Calculated properties

At the HSE level, N_O with an additional H near the a-SiO2/a-InGaZnO4 interface, model 2 (1.5 Å into the a-InGaZnO4 from interface 1) (remark: one site in one model; the passivant doesn't stay bonded at the defect; its depth differs with its charge; this method missed its lab check) shows a Fermi contact coupling of 14N at the atom carrying the most spin, charge state +4 of 19.6 MHz. According to r²SCAN, La2CuGe6 [Amm2] (r2SCAN structure, axes b < a < c) has a ballistic conductance per unit area across the (001) plane of 0.180 ×10¹⁵ S/m², a ballistic conductance per unit area across the (100) plane of 0.327 ×10¹⁵ S/m², a ballistic conductance per unit area across the (010) plane of 0.358 ×10¹⁵ S/m², a ballistic conductance per unit area across the (110) plane of 0.323 ×10¹⁵ S/m², a ballistic conductance per unit area across the (101) plane of 0.324 ×10¹⁵ S/m² and a ballistic conductance per unit area across the (011) plane of 0.355 ×10¹⁵ S/m². At the HSE06-D3(BJ)//r2SCAN+rVV10 level, the reaction O-H* + Ru(dmbd)(CO)3 → O-Ru(CO)3(dmbd·H)* (Ru(dmbd)(CO)3 = tricarbonyl(2,3-dimethylbutadiene)ruthenium) on methylated a-SiO2 (SiOCH model) with 2.8 Si-CH3 and 1.4 OH per nm² (lateral cell area: 1.45 nm²) (remark: r2SCAN+rVV10 missed its lab check on barriers; a lower path may exist; one patch of a glass that a learned potential made; the slab may have a lower form) shows an activation barrier from the adsorbed state of 1.28 eV and an energy of the transition state with respect to the separated reactants of 0.51 eV. According to ωB97M-V/C-PCM//B3LYP-D4, the aqueous cleavage of the Si-Si bond of SiH2(OH)-SiH(SiH3)2 (a cluster model of silicon) by HF (3 further explicit waters, etchant at 1 mol/L, associative path) (remark: this method missed its lab check; the change with temperature is unreliable) has a log10 of the pseudo-first-order Eyring rate constant per bond in s⁻¹ at 80 °C and 1 mol/L etchant of 0.0. At the r2SCAN+rVV10 level, Ta,N-codoped t-HfO2 (P42/nmc) with 3.12% Ta on the cation sublattice and 1.56% N on the anion sublattice (fully relaxed Hf31TaO63N supercell, one special quasi-random structure) (remark: not checked against measurements; the tetragonal cell is distorted, and is tetragonal only on average; the cell is held, and may deform if free; the atoms moved further after the cell was relaxed, which leaves some stress) shows an average high-frequency dielectric constant ε∞ of 4.79. According to ωB97X-D3(BJ), gaseous P(CF3)3 (name: tris(trifluoromethyl)phosphine) has a Hirshfeld charge on P of 0.13 e and a Hirshfeld charge on each trifluoromethyl ligand of -0.04 e. At the rev-vdW-DF2 level, an ordered monolayer of the phosphonic acid C8H19O3P (R-PO(OH)2 → RPO3H* + ½ H2, R = octyl) on bare Au(111) (3.92 molecules per nm², 2 per cell) (remark: this kind of calculation missed its lab check; without the herringbone reconstruction) shows a ML thickness (top atom of uncoated substrate to top atom of film, leaving out H) of 10.4 Å. At the scalar-relativistic CCSD(T) level, an isolated pair of neutral Be and Tc atoms (lowest electronic state found, relative to the separate atoms) (remark: not checked against measurements) shows an interaction potential at an internuclear distance of 0.35 Å of 1029.5 eV, an interaction potential at an internuclear distance of 0.4 Å of 724.2 eV, an interaction potential at an internuclear distance of 0.45 Å of 521.6 eV, an interaction potential at an internuclear distance of 0.5 Å of 384.7 eV, an interaction potential at an internuclear distance of 0.6 Å of 222.1 eV and an interaction potential at an internuclear distance of 0.7 Å of 134.1 eV.